TlPr₂MnTe₅ [C2/m, no. 12] was studied in r²SCAN (remark: 4f moments left out), where its net spin moment equals 0.00 Bohr magnetons per atom.
Nb₂Rh₂B₃ [C2/m, no. 12] was studied in r²SCAN, where its E_form equals -0.59 eV per atom.